Computed values

Q: What does ωB97M-V//ωB97X-D3(BJ) give for the gas-phase reaction Mo(OH)3F3 + H2O → Mo(OH)4F2 + HF (remark: this method missed its lab check on transition metals' reaction enthalpies)?
A: The ΔrH(298 K) is 25.2 kJ/mol, the reaction Gibbs energy ΔrG at 100 °C and 1 bar is 25.1 kJ/mol, the reaction Gibbs energy ΔrG at 200 °C and 1 bar is 25.0 kJ/mol, the reaction Gibbs energy ΔrG at 300 °C and 1 bar is 24.7 kJ/mol and the reaction Gibbs energy ΔrG at 400 °C and 1 bar is 24.3 kJ/mol.

Task: estimate the PBEsol (partly with r2SCAN force constants) + T-matrix result for the point defect La_In in InN (zero net charge) (remark: not checked against measurements; the host's gap nearly or wholly closes in this functional).
Answer: lowest resonance frequency in phonon scattering from the phase shifts, including broad resonances 2.1 THz

Task: estimate the r2SCAN on HSE06 geometries result for the point defect Rh_In in bixbyite In2O3 in Ia-3 (charge +1, spin 1/2, on the In site with 6 O at a mean 2.18 Å, about Ci symmetry, nucleus: O with 4 In at 2.13 to 2.23 Å, 4.07 Å from the atom with the most spin, mean of 2 alike) (remark: in a test radical the isotropic part was over 25% off the all-electron value).
Answer: isotropic ¹⁷O HFCC -2.52 MHz and electron–nuclear dipolar coupling constant T for ¹⁷O (A∥ = A_iso + 2T) -2.06 MHz

Task: estimate the RPBE//rev-vdW-DF2 result for the conversion of adsorbed CHCHCHCCH and adsorbed oxygen into adsorbed CHCCHCHC and adsorbed OH on Cu(111) (remark: not checked against measurements).
Answer: ΔE_rxn (species adsorbed separately) -0.06 eV

Q: What does ωB97X-D3(BJ) give for the gas-phase ligand exchange Sn(N(CH3)2)4 + AlCl3 → Sn(N(CH3)2)3Cl + Al(N(CH3)2)Cl2?
A: The length of the new tin–chlorine bond in the first reaction product is 2.35 angstrom, the Mayer's bond order for the new tin-chlorine bond in the first-listed product is 0.95, the Hirshfeld partial charge on the Sn atom of the first product is 0.64 e, the newly formed Al–N bond distance in product 2 is 1.75 angstrom, the Mayer bond order of the new Al-N bond in the second product is 1.25 and the Hirshfeld charge on Al in the second product is 0.55 e.

Q: What does r²SCAN give for an O atom (bonded to 1 In and 2 Ga; 2.85 Å from the defect) (the lower in shift of 2 such) at an O vacancy holding two H (charge +2; as one H on metal and a hydroxyl; the missing O was bonded to 3 Ga; nearest metals Ga at 1.9 Å, Ga at 1.9 Å, Ga at 3.1 Å, Ga at 3.8 Å and Ga at 3.9 Å) in amorphous In-Ga oxide (In:Ga = 1:5) (remark: not checked against measurements; a learned potential made the glass; without the cell's charged background, about 0.2 eV higher per unit of positive charge; with the core hole its sign may differ)?
A: The initial-state chemical shift of the O 1s binding energy from its mean in the defect-free film is -0.13 eV and the change in the atom's initial-state O 1s binding energy on introducing the defect is 0.33 eV.

Q: What does r²SCAN give for an In atom (bonded to 6 O at 2.09 to 2.26 Å) in amorphous In-Ga-Zn-O (In:Ga:Zn = 4:1:1) (no defects, quench #7) (remark: such values missed their lab check, which had only other elements; a learned potential made the glass)?
A: The C_Q (e²qQ/h) of ¹¹⁵In is 139 MHz and the ηQ is 0.60.

Q: What does r²SCAN give for V_Al near the SiO2/Al0.25Ga0.75N interface on the polar faces of Al0.25Ga0.75N (3.1 Å into the Al0.25Ga0.75N from interface 1, the metal face, (0001), of Al0.25Ga0.75N against SiO2, at a site bonded to 4 N, Fermi level at the VBM of Al0.25Ga0.75N, against fcc Al) (remark: one site in one model; the defect moves or rebonds away from this site; not checked against measurements)?
A: The E_f (q = +2) is 8.72 eV.

Task: estimate the HSE06 on r2SCAN geometries result for a Zn atom (bonded to 4 O; 3.99 Å from the defect) (the higher in coupling of 2 such) at an O vacancy with one H 3.0 Å away (charge -1; as H on metal; the missing O was bonded to 1 In and 3 Zn; the metals nearest to the vacant site are Zn at 1.4 Å, Zn at 1.5 Å, In at 2.1 Å, Zn at 2.5 Å and Zn at 3.2 Å) in amorphous In-Zn-O with In:Zn = 1:3 (remark: such values missed their lab check; a learned potential made the glass; it may ionize in a larger cell; metals trap two of the electrons, and in HSE06 such forms are almost never as stable as charge +1).
Answer: ⁶⁷Zn quadrupole coupling C_Q (eQV_zz/h) 29.2 MHz

Q: What does r²SCAN give for a Zn atom (bonded to 4 O; 3.30 Å from the defect) at an O vacancy (charge 0; the missing O was bonded to 1 Ga and 2 Zn; nearest metals Zn at 1.6 Å, Ga at 1.6 Å, Zn at 2.1 Å, Zn at 3.3 Å and Ga at 3.3 Å) in amorphous In-Ga-Zn-O (In:Ga:Zn = 1:1:2) (remark: not checked against measurements; a learned potential made the glass; includes a lasting rearrangement of the glass; with the core hole its sign may differ)?
A: The initial-state chemical shift of the Zn 1s binding energy from its mean in the defect-free film is -0.37 eV and the change in the atom's initial-state Zn 1s binding energy on introducing the defect is -0.33 eV.

Q: What does harmonic transition-state theory on optB88-vdW//rev-vdW-DF2 give for the reaction SiH2I2* → SiH2I* + I* on Co/Si-terminated CoSi(100) precovered with 5.1 I per nm² (1.17 nm² surface supercell) (remark: the same calculation in rev-vdW-DF2 missed its lab check on clean surfaces' barriers; the layer rearranges into a higher form than its reference, and a lower one may exist; the search may have missed a lower arrangement of the layer; any barrier to entering the layer is left out; only an estimate, as no saddle converged)?
A: The log10 of the reactive uptake coefficient at 300 °C, excluding site blocking by the layer is -14.0.

Q: What does rev-vdW-DF2 give for solid Lu(bipy)(C6H9O2)3 (C6H9O2 has SMILES CCC(=O)C=C(C)[O-]) (molecular crystal, space group P21/c, 4 formula units per primitive cell, hypothetical packing copied from the Er analogue) (remark: this method missed its lab check on differences between like compounds; this functional's sublimation energies depend on the pseudopotentials)?
A: The static-lattice sublimation energy is 210.5 kJ/mol, the Δ_subH at 298 K (approximated by static Δ_subE − 2RT) is 205.5 kJ/mol, the crystal dissociation energy into unrelaxed monomers is 228.0 kJ/mol and the energy change on relaxing an isolated molecule from its crystal geometry is -17.6 kJ/mol.